When TiTa4 in R-3m is calculated with HSE06, the cell volume per atom is 17.9 A^3/atom. When Sc<sub>2</sub>Al<sub>3</sub>Ge in No. 166 is calculated with r2SCAN+SOC, the cell volume per atom is 17.6 A^3/atom. When Mg6Tl2N in Fm-3m is calculated with r2SCAN, the cell volume per atom is 19.2 A^3/atom. We ran optB86b-vdW on MnCo in No. 51 and found that its cell volume per atom is 10.1 A^3/atom.